DFT results

| Crystal | Space group | Case | Theory | CBM effective mass [m0] |
|---|---|---|---|---|
| ordered Mg0.2Zn0.8O | R3m, no. 160 | +4.5% biaxial strain in the (0001) plane, other dimensions held | LDA | 0.13 |